Q: What does r2SCAN-D4/SMD//B3LYP-D4 give for the aqueous cleavage of the Si-O bond of SiF3-OAs(OH)2 (a cluster model of arsenic-doped oxide) by water (associative reaction in pure water with 3 more waters included explicitly) (remark: this method missed its lab check)?
A: The Δ‡G at 25 °C (greatest increase from the reactants or any preceding local minimum) is 22.1 kJ/mol and the log10 of the Eyring rate constant per bond (s⁻¹) in pure water at 25 °C is 8.9.

Q: What does PBE0-D3(BJ)/SMD//B3LYP-D4 give for the scission of the Si-N bond of Si(NH<sub>2</sub>)<sub>3</sub>-N(SiH<sub>3</sub>)<sub>2</sub> (a Si3N4 model cluster) by NH<sub>2</sub>O⁻ in aqueous solution (extra explicit waters: 3, etchant: 1 M, mechanism: associative) (remark: this method missed its lab check; ωB97M-V's Si-N barriers are far below those from measured etch rates)?
A: The Δ‡G at 25 °C (greatest increase from the reactants or any preceding local minimum) is 92.1 kJ/mol and the log10 of the Eyring rate constant per bond (s⁻¹) at 25 °C and 1 M etchant is -3.3.